amorphous InGaZnO4 (cooled at 3 K/ps), Zn atom (neighbours O at 1.97, 2.01, 2.04 and 2.09 Å; H at 1.81 Å; nearest metal Ga at 2.97 Å; 1.81 Å from the defect) at interstitial H (charge -1; as H on metal; nearest metals Zn at 1.8 Å, Zn at 2.0 Å, Ga at 2.0 Å, Ga at 2.8 Å and Zn at 3.1 Å)
functional: LAK on r2SCAN geometries
remark: such values missed their lab check; a learned potential made the glass; usually not the lowest form at this charge; the sign means little, as η is near 1
quadrupole coupling C_Q of ⁶⁷Zn: 7.1 MHz
field-gradient asymmetry η: 0.97